crystal, space group, method, result
BaAl2Te4, Cccm, r2SCAN+rVV10, average volume of barium atoms by Bader partitioning 29.4 Å^3; average volume of aluminum atoms by Bader partitioning 8.1 Å^3; average volume of tellurium atoms by Bader partitioning 49.0 Å^3
orthorhombic TlBF₄, "Pnma, orthorhombic", r2SCAN, "a-axis hole mass mh,a 2.1 m_e; c-axis hole mass mh,c 5.2 m_e; hole effective mass along b 12 m_e"